Simulation summary

An F atom (in F5W; bonded to W, and to Ru of the surface; one of 2 alike) of the adsorbed product of the step WF6 → WF5* + F* on Ru(0001)-(2×2) with 0.25 ML of O in hcp sites (coverage 0.99 per nm²) was studied in r2SCAN+rVV10 (remark: the product may have lower forms), where its bond length F-W equals 1.98 Å, its bond length F-Ru (to the surface) equals 2.20 Å and its height above the adsorbate-free surface's top heavy atom equals 1.0 Å.